Simulation summary

With r2SCAN on HSE06 geometries, we obtain for beryllium at the gallium position in wurtzite gallium nitride in P6₃mc, #186 (charge 0, spin 1/2, about C3v symmetry, nucleus: Ga with 4 N at 1.93 to 1.95 Å, 1.94 Å from the atom with the most spin, mean of 3 alike) a quadrupole coupling eQVzz/h of ⁶⁹Ga of 13.3 MHz and a net spin on the atom (in its Voronoi cell) of -0.006 electrons.